Computed values

monoclinic GeAsS3 (C2/m, no. 12), in the unit cell of SiAsS3 by GW (G0W0@PBE) => calculated band gap Eg 2.1 eV
cubic silicon dioxide (Fd-3m, no. 227) by HSE06@PBE => calculated band gap Eg 7.2 eV [measured: SiO2 (quartz, P3121): band gap 9.0 eV (approximate)]